an N dangling bond (backed by two Si) with added H near the interface of Si3N4 on Si(001), 3.3 Å into the amorphous Si3N4 from interface 2
functional: r2SCAN
remark: one site in one model; a lower structure may be missing; not checked against measurements
H binding energy (positive if bound) relative to interstitial H 4.3 Å into amorphous Si₃N₄, Fermi level at the VBM of Si: 1.73 eV
H binding energy (positive if bound) relative to interstitial H 4.3 Å into amorphous Si₃N₄, Fermi level at mid-gap of Si: 1.73 eV
binding energy of H relative to an interstitial H 4.3 Å into the amorphous Si₃N₄, EF at the conduction-band minimum of Si (positive = bound): 1.62 eV